crystal; case; functional; remark; result
gas-phase reaction GaMe2(iBu) → GaHMe2 + Me2C=CH2; -; transition-state theory on CCSD(T)//PBE0-D3(BJ); not checked against measurements; "log10[k∞(200 °C)/s⁻¹] -2.2; log10[k∞(300 °C)/s⁻¹] 0.4; log10[k∞(400 °C)/s⁻¹] 2.3"
Ge–O bond cleavage in Ge(OH)2F-OSiH3 (a cluster model of SiGe oxide) by HF in aqueous solution; 3 extra explicit H2O, [etchant] = 1 M, associative pathway; LC-ωPBE-D3(BJ)/SMD//B3LYP-D4; "this method missed its lab check; in ωB97M-V/SMD it lies below a neighboring minimum, so is no barrier from that side"; "Gibbs free energy of TS3 (2 H transfers) relative to the separated reactants at 25 °C 30.1 kJ/mol; ΔG(TS4) vs. separated reactants (H transfer, 25 °C) 28.5 kJ/mol"